Simulation summary

compound	space group	functional	remark	energy of mixing from Sr4In6O12Te and Cd4In6O12Te in the I-43m structure [meV/atom]
Sr$_{2}$Cd$_{2}$In$_{6}$O$_{12}$Te	Fmm2, #42	HSE06	doubtful: it includes the strain energy of another functional's geometry	1.161